Simulation summary

formula & system & theory & remark & diagonal component of the surface stress tensor along the 6.46 Å cell edge (tension positive) [N/m] & surface stress component perpendicular to the 6.46 Å axis (positive in tension) [N/m] & surface shear stress magnitude along the 6.46 Å cell vector [N/m] \\
\hline
freestanding (0001)-oriented film of wurtzite ZnO (P63mc, 4 cation layers thick) & 2×2 cell, with 1 × (O²⁻ added on the positive face and O²⁻ taken off on the negative face) per 36 Å² cell & r²SCAN+rVV10 & not checked against measurements & 0.20 & 0.21 & 0.01 \\